First-principles data

Compound; Case; Theory; Remark; Instantaneous penetration depth of the projectile at 0.5 fs [Å]; Instantaneous penetration depth of the projectile at 2.9 fs [Å]; Instantaneous penetration depth of the projectile at 5.3 fs [Å]; Instantaneous penetration depth of the projectile at 7.8 fs [Å]; Instantaneous penetration depth of the projectile at 10.5 fs [Å]; Instantaneous penetration depth of the projectile at 11.1 fs [Å]
W(100) without adsorbates; one impact of a neutral 15 eV He atom, incident along the normal, on a line that passes 1.18 Å from W at the top and 1.79 Å from W at the top, slab at 0 K, depths below the host's highest atom, negative above it; r²SCAN molecular dynamics; one trajectory, not a mean; -3.27; -2.62; -1.97; -1.32; -0.68; -0.56